First-principles data

- C2H5* → CH3CH* + H*, Al/Cu-terminated η2-CuAl(001), axes b < c < a: r²SCAN+rVV10//rev-vdW-DF2 (remark: not checked against measurements) reaction energy with each species adsorbed separately 0.73 eV
- H2O2-induced Ge–Si bond oxidation with F⁻ participation in aqueous medium for a cluster mimicking SiGe (Ge(SiH3)3-SiH3), nonconcerted oxidation, 3 additional explicit H₂O, 1 M preformed etchant complex: ωB97M-V/C-PCM//B3LYP-D4 (remark: this method missed its lab check; ωB97M-V's barriers for Ge and SiGe are far above those from measured etch rates) Gibbs free energy of activation ΔG‡ at 25 °C for the greatest climb from the reactants or any previously reached minimum 85.5 kJ mol⁻¹, log10 k (Eyring, per bond, k in s⁻¹, 25 °C, 1 M preassociated etchant) -2.2
- N on O's site in amorphous Ga-Zn oxide (Ga:Zn = 5:1), at an O site originally bonded to Ga at 1.84 Å, Ga at 1.88 Å, Ga at 1.90 Å: HISS (remark: a learned potential made the glass; not checked against measurements, and a related check on crystals missed; a single hole may be bound too weakly; one site in one model) (0/+) donor level below the conduction band 2.74 eV, (−/0) acceptor level below the conduction band 1.77 eV, (0/+) donor level above the valence band 1.69 eV, (−/0) acceptor level above the valence band 2.66 eV
- bare Si(100), with buckled dimers (p(2×2)), one impact of a neutral 25 eV Ar atom, incident at 55° from the normal, on a line that passes 0.80 Å from Si at the top and 1.31 Å from Si 1.4 Å below the top, slab at 0 K, at the moment of the greatest force on the projectile: RPBE on r²SCAN geometries (remark: not checked against measurements; one trajectory, not a mean) relative potential energy (reference: substrate at rest, projectile far from the surface) 7.44 eV
- clean Rh(111) single-crystal surface, ordered monolayer of the thiol C10H5F17S (R-SH → RS* + ½ H2, R = 1H,1H,2H,2H-perfluorodecyl), 2.68 × 10¹⁴ molecules/cm², 1 per cell: rev-vdW-DF2 (remark: this kind of calculation missed its lab check; such changes were mostly too negative) ΔΦ -0.23 eV
- SiO2 on Si(001) (model 2), Si dangling bond (backed by three Si, a centre of the Pb family) with added F near the interface, 1.3 Å into the Si from interface 2: DFT-r2SCAN (remark: one site in one model; shallow levels aren't counted; a lower structure may be missing) charge state of lowest formation energy over the whole Si band gap 0.00 e
- activated complex in the gas-phase protolytic reaction between TaCl5 and PH3 that yields Ta(PH2)Cl4 and HCl, singlet-state reaction: ωB97X-D3(BJ) length of the forming H–Cl bond 1.44 angstrom, BO_Mayer(H–Cl) of the forming bond 0.61
- substitutional Zr on the Ta site 0.6 Å below the N-terminated ε-TaN(10-11) surface: rev-vdW-DF2 (remark: this method missed its lab check on pure metals) substitution energy of Zr for Ta relative to bulk Zr and bulk Ta -1.50 eV, seg. energy (ref. like site at depth 3.7 Å, negative favors this site) -0.40 eV
- theta-alumina, Al-site Mg (MgAl), charge +1, spin 1, on the Al site with 6 O at a mean 1.93 Å, about Cs symmetry, nucleus: O with 2 Al at 1.83 to 1.97 Å and 1 Mg at 2.11 Å, with the most spin, mean of 2 alike: DFT-HSE06 ¹⁷O principal hyperfine coupling constant (smallest in magnitude) 35.5 MHz, intermediate-magnitude principal value of the ¹⁷O hyperfine tensor 36.1 MHz, largest-magnitude principal value of the ¹⁷O hyperfine tensor -147 MHz, core correction A_1c to the ¹⁷O Fermi-contact hyperfine coupling 51.2 MHz
- monoclinic HfO2 in P21/c, Al on Hf's site next to La on Hf's site, charge -1, spin 1/2, about C1 symmetry, nucleus: Hf with 7 O at 2.06 to 2.21 Å, 3.06 Å from the atom with the most spin: DFT-HSE06 (remark: this charge is never the stable one; the isotropic part lacks core polarization) principal component of A(¹⁷⁷Hf) with the smallest absolute value -8.98 MHz, hafnium-177 hyperfine interaction tensor eigenvalue with the middle absolute value -9.31 MHz, largest-magnitude principal value of the ¹⁷⁷Hf hyperfine tensor -10.5 MHz
- bare monoclinic ZrO2(001) substrate, ordered monolayer of the sulfonic acid C18H38O3S (R-SO3H → RSO3* + H*, R = octadecyl, H* on a surface anion), 2.48 × 10¹⁴ molecules/cm², 2 per cell: rev-vdW-DF2 (remark: this kind of calculation missed its lab check; includes a rearrangement of the surface) film thickness from the topmost atom of the uncoated substrate to the topmost atom of the monolayer, ignoring hydrogen 12.9 angstrom
- uncovered (110) face of molybdenum, band of the wag of NH2 bonded to Mo and N (one mode per cell) at the reacting site after the step N2H4 → NHNH2* + H* (N2H4 dissociates at a bond to H), A_cell = 1.1 nm²: r²SCAN+rVV10 (remark: the product may have lower forms) weight of the assigned motion in the band 76 %
- ordered Hf0.5Zr0.5O2 in Pc, Ta-F pair (TaHf–FO), polar orthorhombic phase, Hf and Zr in alternate (001) planes, charge -1, spin 1/2, on the O site with 2 Hf and 2 Zr at a mean 2.19 Å, about C1 symmetry, nucleus: Hf with 7 O at 2.09 to 2.29 Å, 3.32 Å from the atom with the most spin: DFT-HSE06 (remark: hardly checked against measurements for such a metal; this charge is never the stable one; the isotropic part lacks core polarization) principal component of A(¹⁷⁷Hf) with the smallest absolute value -4.97 MHz, hafnium-177 hyperfine interaction tensor eigenvalue with the middle absolute value -9.39 MHz, largest-magnitude principal value of the ¹⁷⁷Hf hyperfine tensor -10.6 MHz
- MgZn7Se8 in F-43m, interstitial P, an ordered alloy: DFT-HSE06 (remark: a lower state may be missing; a further charge may be stable; this method missed its lab check) lowest thermodynamically stable charge state -1 e
- amorphous Ga-Zn-O with Ga:Zn = 1:2, Zn atom (bonded to 4 O; 3.54 Å from the defect) at interstitial H (charge -1; as a hydroxyl; nearest metals Ga at 2.5 Å, Zn at 2.6 Å, Zn at 2.7 Å, Zn at 2.8 Å and Ga at 2.8 Å): LAK on r²SCAN geometries (remark: such values missed their lab check; a learned potential made the glass; metals trap two of the electrons, and in HSE06 such forms are almost never as stable as charge +1; the sign means little, as η is near 1) ⁶⁷Zn quadrupolar coupling constant C_Q 18.4 MHz
- Ru(0001) surface with a 1/4 ML p(2×2) oxygen adlayer in hcp hollow sites, surface Ru atom (bonded to H and 9 Ru, and to Si of the adsorbate; 1.2 Å below the adsorbate-free surface's top heavy atom) beside intact adsorbed SiH3(NEt2), areal coverage of 0.99 per square nanometer: PBEsol ΔSCF on r²SCAN+rVV10 geometries (remark: its lab check passed, but had no case like this; at best metastable, as a reacted form is lower) Ru 3d5/2 core-level binding energy (CLBE, Fermi-level reference, aligned to one measured peak) 279.62 eV, XPS chemical shift of Ru 3d5/2 from the substrate component -0.37 eV
- RC for the gas-phase protolysis NiCl2 + CH3CH(CH3)OH → Ni(CH3CH(CH3)O)Cl + HCl, triplet multiplicity: ωB97X-D3(BJ) ΔS(298 K, 1 bar) relative to separated reactants -144.0 J/(mol K), Hirshfeld fragment charge (first reactant) -0.24 e, excess of spin-up over spin-down electrons on the first reactant's atoms 1.94
- stibnite antimony trisulfide in Pnma, S-site Ge (GeS), 4c Wyckoff site, 3-fold coordinated by antimony at 2.75 Å on average, optimal growth conditions for incorporation, germanium and sulfur chemical potentials of -0.14 and -0.53 eV relative to the pure elements: r²SCAN+rVV10 with HSE06 band edges (remark: not checked against measurements) energy of formation for net charge +4 with the electron chemical potential at the VBM -1.94 eV, energy of formation for net charge +3 with the electron chemical potential at the VBM -0.86 eV, energy of formation for net charge +2 with the electron chemical potential at the VBM -0.57 eV, energy of formation for net charge +1 with the electron chemical potential at the VBM 0.58 eV, energy of formation for net charge 0 with the electron chemical potential at the VBM 1.32 eV, energy of formation for net charge -1 with the electron chemical potential at the VBM 2.76 eV
- clean Ta(110) single-crystal surface, ordered monolayer of the phosphonic acid C4H11O3P (R-PO(OH)2 → RPO3* + H2, R = butyl), 5.21 × 10¹⁴ molecules/cm², 2 per cell: rev-vdW-DF2 (remark: this kind of calculation missed its lab check) film thickness from the topmost atom of the uncoated substrate to the topmost atom of the monolayer, ignoring hydrogen 7.1 angstrom
- SnF4 (001), ligand transfer F* + Hhfac → hfac* + HF, which hands hfac to a top Sn atom (originally bonded to 6 F), A = 1.65 nm² per surface cell: RPBE//r²SCAN+rVV10 (remark: not checked against measurements) energy of the deepest well located, relative to the separated reactants 0.17 eV, ΔE_rxn from the most strongly bound state found to the separated products 0.85 eV
- gaseous La(C12H24N3)3 (C12H24N3 has SMILES CC(C)N=C([N-]C(C)C)N1CCCCC1), from the crystal with space group P-1, 2 formula units per primitive cell, hypothetical packing copied from the Ce analogue: rev-vdW-DF2 total dipole moment μ_tot 0.19 D, mean r(La–N) 2.531 angstrom
- CoF2(110), reaction Co* + 2 F* + Hacac(g) → Co vacancy + CoF(acac)(g) + HF(g) at a top Co atom (originally bonded to 5 F), 1.25 nm² cell: r²SCAN+rVV10 (remark: this method missed its lab check on which materials etch) overall reaction energy, normalized per atom removed 3.61 eV
- amorphous In-Ga-O with In:Ga = 1:1, Ga atom (bonded to 4 O; 3.31 Å from the defect) at an O vacancy holding two H (charge 0; as two H on metals; the missing O was bonded to 2 In and 2 Ga; nearest metals Ga at 2.2 Å, Ga at 2.2 Å, In at 2.3 Å, In at 2.8 Å and In at 3.4 Å): LAK on r²SCAN geometries (remark: such values missed their lab check; a learned potential made the glass) quadrupole interaction constant C_Q of the ⁷¹Ga nucleus -18.9 MHz
- WSi2 (tungsten disilicide) in I4/mmm, W self-interstitial (W_i): DFT-PBEsol (remark: the same calculation in r2SCAN missed its lab check on diffusion in compounds; its lowest form is W on Si's site plus Si interstitial; a lower path may exist) migration barrier in the basal plane 1.50 eV, transition-state energy for basal-plane migration, referenced to the unreconstructed defect 0.02 eV, migration barrier along c 2.71 eV, saddle-point energy relative to the unreconstructed defect, along c 1.22 eV
- bare (001) surface of C54-TiSi2, surface Ti atom (bonded to 8 Si, and to Cl and W of the adsorbate; level with the adsorbate-free surface's top heavy atom; one of 2 alike) beside intact adsorbed WCl5, areal coverage of 0.64 per square nanometer: r²SCAN ΔSCF on r²SCAN+rVV10 geometries (remark: its lab check passed, but had no case like this; the thin slab distorts; the surface is metastable, as it has a lower form; its calibration, in a metal, may not carry over; at best metastable, as a reacted form is lower) Ti 2p3/2 core-level binding energy (CLBE, Fermi-level reference, aligned to one measured peak) 453.76 eV
- tin-doped HfO2 in the polar Pca2_1 phase, Sn on 6.25% of cation sites, ε = 0% (biaxial), (001) film, Hf30Sn2O64 SQS supercell, uniform P reversal, oxygen moving across the cation planes via a Pbcm structure: r²SCAN+rVV10 (remark: this method missed its lab check; real films switch at far lower fields) intrinsic E_c from the steepest slope of the path (forward) 17.1 MV/cm, backward intrinsic coercive field (maximum-slope estimate from the switching path) 17.2 MV/cm
- ordered Mg0.5Zn0.5O in Pmc2_1, Mo at an interstitial site (Mo_i), ordered alloy: DFT-r2SCAN (remark: the guest may have taken a host atom's site; this charge state isn't settled) minimum Mo–O interatomic distance in charge state +4 1.80 angstrom
- amorphous In-Ga-O with In:Ga = 3:1, O atom (bonded to 2 In and 1 Ga; 3.91 Å from the defect) at an O vacancy (charge 0; the missing O was bonded to 2 In and 1 Ga; nearest metals In at 1.6 Å, Ga at 1.6 Å, In at 2.3 Å, In at 3.2 Å and Ga at 3.5 Å): DFT-r2SCAN (remark: not checked against measurements; a learned potential made the glass; with the core hole its sign may differ) initial-state O 1s core-level binding energy shift relative to the O average in the defect-free film 0.44 eV, O 1s binding energy shift in the initial-state approximation, relative to the same atom without the defect 0.04 eV
- ZnSe (F-43m) with 6.25% of the Se atoms replaced by As (1.4×10²¹ cm⁻³), periodic dopants in charge state q = 0, undoped lattice parameters from r2SCAN, w/o SOC: HSE06 on r²SCAN geometries (remark: not checked against measurements) distance of E_F below the VB edge (undoped host, equal number of holes, jellium countercharge) 0.238 eV
- gaseous Ti(CH3)3I: ωB97X-D3(BJ) μ_tot 2.23 D
- amorphous Ga-Zn-O with Ga:Zn = 2:1, O atom (neighbours Ga at 1.99 Å (which has 6 O), Ga at 2.01 Å (4 O), Zn at 2.08 Å (4 O), Ga at 2.17 Å (5 O); 2.62 Å from the defect) at an O vacancy (charge +1; the missing O was bonded to 2 Ga and 1 Zn; nearest metals Ga at 1.7 Å, Ga at 1.8 Å, Zn at 2.1 Å, Zn at 3.1 Å and Ga at 3.3 Å): HSE06 on r²SCAN geometries (remark: not checked against measurements; a learned potential made the glass; this form is never the stable one in HSE06) ¹⁷O a_iso -86.0 MHz, smallest-magnitude ¹⁷O A-tensor principal component -67.0 MHz, intermediate-magnitude principal value of the ¹⁷O hyperfine tensor -68.0 MHz, ¹⁷O hyperfine principal value (largest in magnitude) -123 MHz
- aqueous oxidation of the Si-H bond of SiH2(CH3)-H (a cluster model of hydrogen-rich SiC or SiCO) by H2O2, oxidation by a one-step mechanism, 1 mol dm⁻³ etchant, 3 explicit water molecules added: B3LYP-D4/C-PCM (remark: this method missed its lab check) free energy difference at 25 °C between the two points that fix the ωB97M-V barrier (upper minus lower) 140.6 kJ mol⁻¹